First-principles data

B3 MgSe / HSE06 hybrid DFT / calculated energy band gap 3.67 eV [experiment: band gap = 4.0 eV (zincblende)]
CsMo2O2(PO4)(P2O7) (P2/c) / r2SCAN+U / volume 15.2 Å³ per atom
Rb2HgF4 (I4/mmm) / HSEsol / total magnetic moment per atom 0.00 μB per atom
SrB2C2 (I4/mcm) / r2SCAN meta-GGA / ρ_calc 3.72 g/cm^3 / energy relative to the most stable decomposition products 6 meV per atom / cohesive energy per atom 6.25 eV atom⁻¹